Computed values

crystal	system	functional	remark	²H QCC (C_Q) [MHz]	asymmetry parameter η of the electric field gradient tensor
amorphous form of InGaZnO₄	H atom (neighbours Zn at 1.69 Å (which has 4 O), In at 1.83 Å (5 O); nearest O at 2.58 and 2.60 Å) at an O vacancy holding one H (charge -1; as H on metal; the missing O was bonded to 3 In and 1 Zn; nearest metals In at 2.1 Å, In at 2.1 Å, In at 2.4 Å, Zn at 2.4 Å and Zn at 3.0 Å)	DFT-r2SCAN	such values missed their lab check, which had only other elements; a learned potential made the glass; it may ionize in a larger cell; metals trap two of the electrons, and in HSE06 such forms are almost never as stable as charge +1	0.048	0.74
amorphous gallium zinc oxide with an atomic Ga:Zn ratio of 5:1	H atom (neighbours Ga at 1.53 Å (which has 3 O); nearest O at 2.64 and 2.75 Å) at an O vacancy holding two H (charge +2; as one H on metal and a hydroxyl; the missing O was bonded to 3 Ga; nearest metals Ga at 1.6 Å, Ga at 2.6 Å, Ga at 3.0 Å, Ga at 3.3 Å and Ga at 3.3 Å)	HSE06 on r²SCAN geometries	such values missed their lab check, which had only other elements; a learned potential made the glass	0.084	0.05
amorphous indium zinc oxide with an atomic In:Zn ratio of 1:3	H atom (neighbours Zn at 1.67 Å (which has 3 O), Zn at 1.74 Å (2 O); nearest O at 2.88 and 2.91 Å) at an O vacancy holding two H (charge 0; as two H on metals; the missing O was bonded to 4 Zn; nearest metals Zn at 1.7 Å, Zn at 2.0 Å, Zn at 2.5 Å, Zn at 3.1 Å and Zn at 3.4 Å)	DFT-r2SCAN	such values missed their lab check, which had only other elements; a learned potential made the glass; includes a lasting rearrangement of the glass	0.044	0.83
amorphous indium gallium oxide with an atomic In:Ga ratio of 1:5	H atom (neighbours Ga at 1.54 Å (which has 3 O), Ga at 2.02 Å (3 O); nearest O at 2.39 and 2.56 Å) at an O vacancy holding one H (charge -1; as H on metal; the missing O was bonded to 1 In and 2 Ga; nearest metals Ga at 1.6 Å, Ga at 2.0 Å, In at 2.2 Å, Ga at 3.3 Å and Ga at 3.3 Å)	DFT-r2SCAN	such values missed their lab check, which had only other elements; a learned potential made the glass; metals trap two of the electrons, and in HSE06 such forms are almost never as stable as charge +1	0.097	0.04
amorphous 3:2:1 indium-gallium-zinc oxide	H atom (neighbours Ga at 1.51 Å (which has 3 O); nearest O at 2.65 and 2.67 Å; H at 2.10 Å) at an O vacancy holding two H (charge 0; as two H on metals; the missing O was bonded to 1 In and 2 Ga; nearest metals Ga at 2.1 Å, In at 2.1 Å, Ga at 2.4 Å, Ga at 3.2 Å and In at 3.7 Å)	HSE06 on r²SCAN geometries	such values missed their lab check, which had only other elements; a learned potential made the glass	0.086	0.04
amorphous indium zinc oxide with an atomic In:Zn ratio of 1:5	H atom (neighbours Zn at 1.56 Å (which has 3 O), Zn at 1.93 Å (4 O), Zn at 2.07 Å (3 O); nearest O at 2.34 and 2.68 Å) at an O vacancy holding one H (charge -1; as H on metal; the missing O was bonded to 1 In and 3 Zn; nearest metals Zn at 1.6 Å, Zn at 1.9 Å, In at 2.1 Å, Zn at 2.5 Å and Zn at 3.1 Å)	DFT-r2SCAN	such values missed their lab check, which had only other elements; a learned potential made the glass; it may ionize in a larger cell; metals trap two of the electrons, and in HSE06 such forms are almost never as stable as charge +1	0.066	0.38
amorphous In-Ga-Zn oxide (In:Ga:Zn = 2:1:1)	H atom (neighbours Ga at 1.53 Å (which has 3 O); nearest O at 2.14 and 2.80 Å) at an O vacancy with one H 3.1 Å away (charge -1; as H on metal; the missing O was bonded to 1 Ga and 2 Zn; the metals nearest to the vacant site are Zn at 1.6 Å, Ga at 1.6 Å, Zn at 2.2 Å, Zn at 2.6 Å and In at 3.3 Å)	DFT-r2SCAN	such values missed their lab check, which had only other elements; a learned potential made the glass; the structure isn't a minimum in HSE06; it may ionize in a larger cell; metals trap two of the electrons, and in HSE06 such forms are almost never as stable as charge +1	0.080	0.11
amorphous In-Zn oxide (In:Zn = 5:1)	H atom (neighbours In at 1.82 Å (which has 5 O); nearest O at 2.61 and 2.76 Å) at an O vacancy holding one H (charge -1; as H on metal; the missing O was bonded to 3 In; nearest metals In at 1.7 Å, In at 1.9 Å, In at 2.3 Å, Zn at 3.0 Å and In at 3.8 Å)	HSE06 on r²SCAN geometries	such values missed their lab check, which had only other elements; a learned potential made the glass; it may ionize in a larger cell; metals trap two of the electrons, and in HSE06 such forms are almost never as stable as charge +1	0.043	0.03
amorphous 5:1:6 indium-gallium-zinc oxide	H atom (neighbours Zn at 1.58 Å (which has 3 O); nearest O at 2.62 and 2.66 Å) at interstitial H (charge -1; as H on metal; nearest metals Zn at 1.6 Å, In at 2.6 Å, Zn at 2.7 Å, Ga at 3.1 Å and Zn at 3.1 Å)	DFT-r2SCAN	such values missed their lab check, which had only other elements; a learned potential made the glass; usually not the lowest form at this charge; includes a lasting rearrangement of the glass	0.061	0.14
amorphous 1:2:1 indium-gallium-zinc oxide	H atom (neighbours Ga at 1.65 Å (which has 4 O), Zn at 1.79 Å (4 O); nearest O at 2.35 and 2.36 Å) at an O vacancy with one H 3.3 Å away (charge -1; as H on metal; the missing O was bonded to 2 Ga and 1 Zn; the metals nearest to the vacant site are In at 1.5 Å, Ga at 1.8 Å, Zn at 2.1 Å, In at 3.2 Å and Ga at 3.3 Å)	DFT-r2SCAN	such values missed their lab check, which had only other elements; a learned potential made the glass; metals trap two of the electrons, and in HSE06 such forms are almost never as stable as charge +1	0.066	0.18
amorphous form of In₂O₃	H atom (of a hydroxyl; nearest O at 0.983 and 1.76 Å; its O has In at 2.34 Å (which has 6 O), In at 2.37 Å (6 O), In at 2.38 Å (5 O), In at 2.48 Å (6 O)) at interstitial H (charge -1; as a hydroxyl; nearest metals In at 2.4 Å, In at 2.6 Å, In at 2.6 Å, In at 2.9 Å and In at 2.9 Å)	HSE06 on r²SCAN geometries	such values missed their lab check, which had only other elements; a learned potential made the glass; it may ionize in a larger cell; metals trap two of the electrons, and in HSE06 such forms are almost never as stable as charge +1; includes a lasting rearrangement of the glass	0.236	0.01
amorphous In-Ga oxide (In:Ga = 2:1)	H atom (of a hydroxyl; nearest O at 0.969 and 2.22 Å; its O has In at 2.15 Å (which has 6 O), In at 2.16 Å (6 O)) at interstitial H (charge +1; as a hydroxyl; nearest metals In at 2.5 Å, In at 2.6 Å, In at 2.8 Å, Ga at 2.9 Å and In at 3.0 Å)	LAK on r²SCAN geometries	such values missed their lab check, which had only other elements; a learned potential made the glass; includes a lasting rearrangement of the glass	0.290	0.04
amorphous gallium zinc oxide with an atomic Ga:Zn ratio of 1:2	H atom (neighbours Zn at 1.59 Å (which has 3 O), Zn at 1.65 Å (3 O); nearest O at 2.64 and 2.68 Å) at an O vacancy holding one H (charge -1; as H on metal; the missing O was bonded to 1 Ga and 3 Zn; nearest metals Ga at 1.7 Å, Zn at 1.9 Å, Zn at 2.1 Å, Zn at 2.3 Å and Ga at 3.5 Å)	DFT-r2SCAN	such values missed their lab check, which had only other elements; a learned potential made the glass; metals trap two of the electrons, and in HSE06 such forms are almost never as stable as charge +1	0.072	0.47
amorphous 1:1:4 indium-gallium-zinc oxide	H atom (neighbours Zn at 1.67 Å (which has 4 O), Zn at 1.79 Å (4 O), Zn at 2.04 Å (4 O); nearest O at 2.36 and 2.39 Å) at an O vacancy with one H 4.2 Å away (charge -1; as H on metal; the missing O was bonded to 1 In and 3 Zn; the metals nearest to the vacant site are Ga at 1.5 Å, In at 1.8 Å, Zn at 2.5 Å, Zn at 2.6 Å and Zn at 3.3 Å)	HSE06 on r²SCAN geometries	such values missed their lab check, which had only other elements; a learned potential made the glass; metals trap two of the electrons, and in HSE06 such forms are almost never as stable as charge +1	0.054	0.38
amorphous 4:1:1 indium-gallium-zinc oxide	H atom (of a hydroxyl; nearest O at 1.019 and 1.58 Å; its O has Ga at 1.94 Å (which has 4 O), In at 2.20 Å (3 O), In at 2.32 Å (6 O)) at interstitial H (charge -1; as a hydroxyl; nearest metals Ga at 2.5 Å, Ga at 2.5 Å, In at 2.6 Å, In at 2.7 Å and In at 2.8 Å)	LAK on r²SCAN geometries	such values missed their lab check, which had only other elements; a learned potential made the glass; the structure isn't a minimum in HSE06; metals trap two of the electrons, and in HSE06 such forms are almost never as stable as charge +1	0.151	0.06
amorphous indium gallium oxide with an atomic In:Ga ratio of 1:2	H atom (neighbours Ga at 1.53 Å (which has 3 O), Ga at 1.89 Å (4 O); nearest O at 2.31 and 2.39 Å) at interstitial H (charge -1; as H on metal; nearest metals Ga at 1.5 Å, Ga at 1.9 Å, Ga at 2.8 Å, In at 3.0 Å and Ga at 3.1 Å)	LAK on r²SCAN geometries	such values missed their lab check, which had only other elements; a learned potential made the glass; usually not the lowest form at this charge	0.099	0.22
amorphous 2:1:3 indium-gallium-zinc oxide	H atom (of a hydroxyl; nearest O at 1.037 and 1.49 Å; its O has Zn at 2.06 Å (which has 4 O), In at 2.08 Å (5 O), Zn at 2.14 Å (5 O)) at interstitial H (charge +1; as a hydroxyl; nearest metals In at 2.4 Å, Zn at 2.4 Å, Zn at 2.5 Å, Zn at 2.6 Å and Zn at 2.7 Å)	DFT-r2SCAN	such values missed their lab check, which had only other elements; a learned potential made the glass	0.122	0.14
amorphous Ga-Zn oxide (Ga:Zn = 1:5)	H atom (of a hydroxyl; nearest O at 0.968 and 2.56 Å; its O has Zn at 2.01 Å (which has 4 O), Zn at 2.06 Å (4 O), Zn at 2.10 Å (4 O)) at interstitial H (charge +1; as a hydroxyl; nearest metals Zn at 2.6 Å, Zn at 2.6 Å, Zn at 2.7 Å, Zn at 3.1 Å and Ga at 3.4 Å)	LAK on r²SCAN geometries	such values missed their lab check, which had only other elements; a learned potential made the glass; includes a lasting rearrangement of the glass	0.293	0.01
amorphous In-Ga-Zn oxide (In:Ga:Zn = 2:2:1)	H atom (of a hydroxyl; nearest O at 0.989 and 1.80 Å; its O has In at 2.32 Å (which has 6 O), In at 2.34 Å (5 O), In at 2.35 Å (6 O)) at interstitial H (charge +1; as a hydroxyl; nearest metals In at 2.7 Å, Zn at 2.9 Å, In at 3.0 Å, Zn at 3.0 Å and In at 3.0 Å)	HSE06 on r²SCAN geometries	such values missed their lab check, which had only other elements; a learned potential made the glass; includes a lasting rearrangement of the glass	0.223	0.02
amorphous indium gallium oxide with an atomic In:Ga ratio of 1:1	H atom (neighbours In at 1.81 Å (which has 4 O), In at 2.23 Å (5 O); nearest O at 2.47 and 2.49 Å) at interstitial H (charge -1; as H on metal; nearest metals In at 1.8 Å, In at 2.2 Å, In at 2.5 Å, Ga at 3.0 Å and Ga at 3.2 Å)	LAK on r²SCAN geometries	such values missed their lab check, which had only other elements; a learned potential made the glass; usually not the lowest form at this charge	0.042	0.37
amorphous 2:3:1 indium-gallium-zinc oxide	H atom (neighbours Ga at 1.63 Å (which has 4 O); nearest O at 2.48 and 2.64 Å) at an O vacancy holding one H (charge -1; as H on metal; the missing O was bonded to 1 In, 2 Ga and 1 Zn; nearest metals Ga at 1.6 Å, Ga at 1.8 Å, Zn at 2.5 Å, In at 2.8 Å and Ga at 3.3 Å)	DFT-r2SCAN	such values missed their lab check, which had only other elements; a learned potential made the glass; metals trap two of the electrons, and in HSE06 such forms are almost never as stable as charge +1	0.055	0.10
amorphous In-Ga-Zn oxide (In:Ga:Zn = 1:1:2)	H atom (neighbours Zn at 1.65 Å (which has 3 O), Ga at 1.73 Å (4 O); nearest O at 2.43 and 2.55 Å) at interstitial H (charge -1; as H on metal; nearest metals Zn at 1.6 Å, Ga at 1.7 Å, Ga at 3.5 Å, In at 3.5 Å and In at 3.6 Å)	HSE06 on r²SCAN geometries	such values missed their lab check, which had only other elements; a learned potential made the glass; usually not the lowest form at this charge	0.087	0.11
amorphous 3:1:1 indium-gallium-zinc oxide	H atom (neighbours Zn at 1.73 Å (which has 4 O), In at 1.88 Å (3 O); nearest O at 2.42 and 2.61 Å) at an O vacancy holding two H (charge 0; as two H on metals; the missing O was bonded to 2 In and 1 Ga; nearest metals In at 1.8 Å, Ga at 2.0 Å, In at 2.9 Å, Zn at 3.1 Å and In at 3.3 Å)	DFT-r2SCAN	such values missed their lab check, which had only other elements; a learned potential made the glass; includes a lasting rearrangement of the glass	0.051	0.42
amorphous gallium zinc oxide with an atomic Ga:Zn ratio of 1:1	H atom (of a hydroxyl; nearest O at 0.969 and 2.42 Å; its O has Zn at 1.91 Å (which has 4 O), Zn at 1.99 Å (3 O)) at interstitial H (charge -1; as a hydroxyl; nearest metals Zn at 2.5 Å, Zn at 2.6 Å, Zn at 3.0 Å, Ga at 3.0 Å and Zn at 3.2 Å)	DFT-r2SCAN	such values missed their lab check, which had only other elements; a learned potential made the glass; metals trap two of the electrons	0.293	0.04